- CaAl2SiGeO8 (space group P3): DFT-PBEsol volume 13.3 Å³ per atom
- BaSiCl4F2 (space group I4/mmm): AM05 volume 29.6 Å³ per atom
- Cs2HfCl4Br2 (space group C2/m): r2SCAN+D3(BJ) (remark: without LO-TO splitting) highest zone-center phonon 311 cm⁻¹
- Fe3GaSi2 (space group P6/mmm), under biaxial strain of -1.6% in the (0001) plane: hybrid DFT (HSE06) magnetic moment 0.00 μB per atom
- CoGe2 (space group Cmce), under biaxial strain of -1.5% in the (001) plane: DFT (r2SCAN) volume 13.8 Å³ per atom
- ordered SnS0.2Se0.4Te0.4 (space group R-3m), constrained to the Pb5SSe2Te2 lattice: hybrid DFT (HSE06) calculated smallest direct gap 0.209 eV
- HfRuRh2B (space group P4/mmm): hybrid DFT (HSE06) calculated band gap 0.00 eV
- ordered Sr0.5Ca0.5SnTe0.5S1.5 (space group Pm): PET-OMat-S (machine-learned potential) volume 29.0 Å³ per atom
- BeZnSe2 (space group I-42d): DFT-PBEsol highest zone-centre vibration of the computed cell 522.7 cm⁻¹
- ScFeO3 (space group Amm2), constrained to the TiFeO3 lattice: DFT (r2SCAN) magnetic moment 1.00 μB per atom
- ordered Mg0.5Zn0.5S (space group I-42d): vdW-DF-cx lowest optical phonon at the zone centre (negative if imaginary) 77.97 cm⁻¹
- B3As2Sb (space group P3m1), under biaxial strain of -2.25% in the (10-10) plane: DFT (r2SCAN) lattice constant c 8.393 Å, density 5.750 g/cm³, mean distance to the nearest neighbour 2.062 Å, shortest distance from As to its first shell of neighbours 2.018 Å, longest distance from As to its first shell of neighbours 2.128 Å, strain normal to the (10-10) plane 0.768 %
- WInO4 (space group P21/c), -3.6% uniaxial strain along [100]: hybrid DFT (HSE06) density of states within about 0.4 eV of the Fermi level 0.318 states/eV per atom, energy relative to the unstrained cell 7.441 meV/atom, uniaxial stress, positive in tension -5.439 GPa
- SrPtZn (space group P4/nmm): DFT-PBEsol formation energy -0.64 eV per atom
- Pd5Pb (space group C2/m): LAK (remark: doubtful: it includes the strain energy of another functional's geometry) formation energy -0.12 eV per atom
- NiS6F2 (space group C2/m): rVV10 (remark: without LO-TO splitting) highest zone-center phonon 579 cm⁻¹